the study of a defect (r2SCAN+rVV10, against HSE06's band edges) run on orthorhombic K2 Pd1 Te2 (Immm, No. 71), hydrogen interstitial finished: energy of formation of the defect with the Fermi energy at the gap centre, in the growth limit that favours it = 1.72 eV
r²SCAN run on tetragonal Mo1 Nb1 O4 (I4_1md, No. 109) finished: density ρ = 6.13 g/cm³, energy above the convex hull of competing phases = 48 meV/atom, cohesive energy Ec = 6.33 eV/atom, DOS at EF = 0.18 per eV per atom
r2SCAN+rVV10 run on monoclinic Ag1 Rb1 Si1 Te3 (C2/m, No. 12) finished: mean atomic volume = 36 Å^3/atom
r²SCAN run on Ni2RuRe3O11F (Pmma) finished: density ρ = 8.36 g/cm³, energy above the convex hull of competing phases = 55 meV/atom, cohesive energy Ec = 5.47 eV/atom, DOS at EF = 0.22 per eV per atom
r2SCAN+rVV10 run on orthorhombic Ba3 Li3 Lu2 O9 Sc1(0 1 0) surface (C222_1, No. 20) finished: ionisation potential from a semi-local functional = 2.44 eV, semilocal EA = -0.79 eV
r²SCAN run on monoclinic Co1 Si2 Ti2 (C2/m, No. 12) finished: computed band gap = 0.0 eV
r²SCAN run on Pd2PtAl6 (P-3m1) finished: mean atomic volume = 17 Å^3/atom
r²SCAN run on orthorhombic Cs1 Ge2 N6 Sc8 Th1 (Pmmn, No. 59) finished: bulk elastic modulus = 57 GPa